DFT results

Compound & Case & Functional & Remark & Separation between the Ge under attack and the departing O [Å] & d(Ge–F) between the attacked atom and the F from the molecule [Å] & Separation between the incoming molecule's F and the transferred H [Å] & Distance of the transferred hydrogen atom from the leaving oxygen atom [Å] \\
\hline
non-crystalline GeO2 & reaction Ge-O + HF → Ge-F + H-O of one molecule with one Ge-O bond, at one 1.73 Å bond picked for a low transition state, with the attacked Ge bonded to 4 O, and the leaving O to 2 Ge at an angle of 130° to the bond, with the molecule beside it, before it reacts & r2SCAN+rVV10 & a learned potential made the glass & 1.73 & 2.77 & 0.98 & 2.28 \\